[MS-B86bl] yttrium indium selenide Y5InSe4 (I4/m, no. 87): density of states within about 0.2 eV of the Fermi energy = 0.350 states/eV per atom
[DFT (LDA)] Na2HSI (P21/m, no. 11), neutral missing I atom (v_I), relative to the pure elements, supercell of 40 atoms (remark: doubtful: it includes the strain energy of another functional's geometry): ΔEf = 3.96 eV
[DFT-HSE06] Ge4Si (Cm), P substituting for Si (site 2 of 2), 1 in 6: substitution energy = 0.82 eV
[r2SCAN+rVV10] Sc3CoAl3Sn2 (P-62m), (10-10) surface, 18.0 Å film: density of states within about 0.2 eV of the Fermi energy = 0.380 states/eV per atom